DFT results

With DFT-r2SCAN, we obtain for Mg(SCN)2 (Pnnm) a density ρ of 1.91 g/cm^3 and an atomisation energy per atom of 4.87 eV atom⁻¹.
With r2SCAN+rVV10, we obtain for K₂SnBi₂ intermetallic (Ibam) a density ρ of 4.94 g/cm^3, an energy relative to competing phases of 41 meV per atom and an atomisation energy per atom of 2.44 eV atom⁻¹.